DFT results

With r2SCAN+rVV10, we obtain for orthorhombic Au2Si (Cmc2_1) (remark: doubtful: it includes the strain energy of another functional's geometry) an energy relative to the Fm-3m structure of 16.74 meV/atom.
Calculations on rhombohedral Rb2O (rubidium(I) oxide) (R-3m) with PBE0 (remark: doubtful: it includes the strain energy of another functional's geometry) yield an energy relative to the Fm-3m structure of 20.62 meV/atom.
With hybrid DFT (HSE06), we obtain for tetragonal GaCu2Ti (P4/mmm) (remark: doubtful: it includes the strain energy of another functional's geometry) an energy relative to the Fm-3m structure of 131.4 meV/atom.
Calculations on rhombohedral AuBa2P (R-3m) with RPA@r2SCAN yield an energy relative to the Fm-3m structure of 12.51 meV/atom.
Calculations on tetragonal AgAuMg2 (P4/mmm) with WC (remark: doubtful: it includes the strain energy of another functional's geometry) yield an energy relative to the Fm-3m structure of 12.52 meV/atom.